Calculated properties

amorphous InGaZnO4 of low density (5.53 g/cm³), O atom (bonded to 1 Ga and 2 Zn; 3.90 Å from the defect) at an O vacancy holding two H (charge +2; as one H on metal and a hydroxyl; the missing O was bonded to 4 In; nearest metals In at 2.3 Å, In at 2.3 Å, In at 2.3 Å, In at 2.6 Å and Ga at 3.6 Å) / HSE06 on r2SCAN geometries (remark: such values missed their lab check; a learned potential made the glass) / quadrupole coupling C_Q of ¹⁷O: 5.53 MHz